Calculated properties

ordered Mg$_{0.25}$Hg$_{0.25}$Cd$_{0.5}$Se in #121
functional: HSE06 with spin-orbit coupling
HSE06 direct–fundamental gap difference including SOC: 0.00 eV
HSE06 band gap reduction due to spin-orbit coupling: 0.13 eV

Ta$_{7}$Se$_{2}$S in #12
functional: r2SCAN+rVV10
shear elastic modulus: 67 GPa
Young's modulus of elasticity: 169 GPa